First-principles data

Task: estimate the r²SCAN result for Cd5HgS3TeSe2 (space group Cm).
Answer: hole eff. mass (directional harmonic avg.) 0.260 m_0 and excess enthalpy over a mechanical mixture of Cm Cd5HgS3Te3 and Cm Cd5HgS3Se3 9.821 meV atom⁻¹

Task: estimate the r²SCAN result for Ra2SrPo3 (space group P-3m1).
Answer: bulk modulus B_0 27 GPa

Task: estimate the SOGGA result for Ti3Ga2N (space group P4132).
Answer: DOS near E_F (about ±0.4 eV) 0.706 states/eV per atom

Q: What does MS1 give for the (010) surface of BaN6 (space group P21/m) (6.5 Å film)?
A: The electron affinity (EA) is 0.92 eV.

Task: estimate the BEEF-vdW result for La6SbTe3S2(010) (space group C2/m) (19.6 Å thick film) (remark: doubtful: it includes the strain energy of another functional's geometry).
Answer: surface energy γ 0.87 J m-2

Q: What does BEEF-vdW give for Ti2NiAu (space group P4mm) (remark: doubtful: it includes the strain energy of another functional's geometry)?
A: The ΔH_f is -0.33 eV per atom.

Task: estimate the HSEsol result for HfZrNbS6 (space group P312).
Answer: calculated bandgap energy 0.00 eV

Q: What does PBEsol give for Co7PdMn4Ga4 (space group Immm) (short dopant–dopant distance)?
A: The DOS near E_F (about ±0.4 eV) is 0.593 states/eV per atom, the spin polarization near the Fermi level is 54.39 %, the total spin magnetic moment of the cell is 34.47 Bohr magnetons, the maximum atom-resolved spin moment is 2.884 Bohr magnetons and the pair association energy (negative favors association) is -0.142 eV.

Task: estimate the GFN1-xTB (tight binding) result for the Se_S defect in 2H-molybdenum disulphide (1 in every 16 substituted) (remark: doubtful: it relaxed to a cell whose proportions differ from the given one's by over 8%).
Answer: calculated maximum gap around the Fermi energy 0.987 eV and calculated HOMO-LUMO energy gap ΔE_HL 0.987 eV

Task: estimate the r2SCAN+D3(BJ)+SOC result for In4SnTe5 (space group I4/mmm).
Answer: calculated bandgap energy 0.00 eV

Task: estimate the MACE-MPA-0 (machine-learned potential) result for CdHgZn6Se8 (space group Cm).
Answer: ΔH_f -0.63 eV per atom

Task: estimate the HSE06 result for Ti2Ru3Ga(10-10) (space group P-3m1) (3.7 Å thick film).
Answer: workfunction 4.19 eV

Task: estimate the SOGGA result for Ir3Rh3Co10 (space group C2).
Answer: net spin moment 1.16 μB per atom

Task: estimate the HISS result for IrPt3Ni3 (space group R-3).
Answer: DOS near E_F (about ±0.4 eV) 0.343 states/eV per atom, spin polarization near the Fermi level -31.79 % and maximum atom-resolved spin moment 1.264 Bohr magnetons

Task: estimate the BEEF-vdW result for a sheet of HfPtSe2Te2 (space group Cm) (2 layers) (remark: doubtful).
Answer: electron affinity (EA) 5.08 eV

Q: What does PBEsol give for the Mo_Ta defect (3-fold site) in Ta3AlC2 MAX phase (1 in every 24 substituted)?
A: The substitution energy is 0.80 eV.

Q: What does HSE03 give for Mn5ZnGa4 (space group P4/mmm)?
A: The calculated bandgap energy is 0.00 eV.

Task: estimate the HSE06+D3(BJ) result for the Se_Br defect in ZrIBr2 (space group Cmcm) (1 in every 16 substituted).
Answer: DOS near E_F (about ±0.4 eV) 0.081 states/eV per atom

Task: estimate the PBEsol result for RuAl2(001) (space group I4/mmm) (12.6 Å thick film).
Answer: workfunction 3.03 eV

Task: estimate the vdW-DF-cx result for Ca4In2O (space group I41/amd).
Answer: DOS near E_F (about ±0.4 eV) 0.339 states/eV per atom

Q: What does MACE-MPA-0 (machine-learned potential) give for ε-Fe2N-type tungsten semicarbide(11-20) (7.8 Å thick film)?
A: The surface energy γ is 3.70 J m-2.

Task: estimate the HISS result for the (001) surface of BaTiS4 (space group C2/c) (11.1 Å film).
Answer: electron affinity (EA) 3.49 eV

Task: estimate the MACE-MPA-0 (machine-learned potential) result for the (001) surface of Ti3CuAl2 (space group P2/m) (6.8 Å film).
Answer: surface energy γ 1.57 J m-2

Q: What does PBEsol give for PbSnSSe (space group R-3m)?
A: The lowest ω_opt(Γ) (< 0 if imaginary) is 39.81 cm^-1.

Q: What does HSE06 give for the (101) surface of Ti4CoBi2 (space group I4/mcm) (10.9 Å film)?
A: The DOS near E_F (about ±0.2 eV) is 0.482 states/eV per atom.

Q: What does r²SCAN give for the v_Ir^0 defect in Ti2FeIr (space group Fm-3m) (32-atom supercell) (remark: doubtful)?
A: The DOS near E_F (about ±0.4 eV) is 0.534 states/eV per atom, the spin polarization near the Fermi level is 33.08 %, the total spin magnetic moment of the cell is 4.25 Bohr magnetons and the maximum atom-resolved spin moment is 2.005 Bohr magnetons.

Task: estimate the MACE-MPA-0 (machine-learned potential) result for a neutral Cu-on-Mg antisite in MgCu2GeSe4 (space group I-42m) (32-atom cell, from the pure elements).
Answer: ΔE_f 1.89 eV

Q: What does r²SCAN give for MgCr5Te8 (space group F-43m)?
A: The ΔH_f is -0.52 eV per atom.

Task: estimate the DSH result for YInAlN3 (space group P21).
Answer: calculated maximum gap around the Fermi energy 3.633 eV and calculated HOMO-LUMO energy gap ΔE_HL 3.633 eV

Q: What does HSE06 give for the Y_i^0 defect in YRhPt2 (space group P4/mmm) (32-atom supercell) (remark: doubtful: the cell, or its vacuum, may be too small for this result)?
A: The DOS near E_F (about ±0.4 eV) is 0.563 states/eV per atom.

Task: estimate the PBEsol+DMFT result for RbRuCl6 (space group R-3m).
Answer: largest lasting magnetic moment of any d shell in the paramagnetic regime 2.355 Bohr magnetons and max. instantaneous d moment 2.693 Bohr magnetons

Task: estimate the HSE06 result for Sr2PdZn (space group R3m).
Answer: DOS near E_F (about ±0.4 eV) 0.542 states/eV per atom